Task: estimate the DFT-PBE result for MnFe2Pd3 [P4/mmm].
Answer: density 9.456 g/cm³, mean distance to the nearest neighbour 2.689 Å, lattice constant a 2.769 Å, lattice constant c 11.13 Å and mean distance from the Pd site to its 12 nearest neighbours 2.721 Å

Task: estimate the PBE+D3(BJ) result for Sn2S3Se [P3m1] (+1% biaxial strain in the (0001) plane).
Answer: volume 23.6 Å³ per atom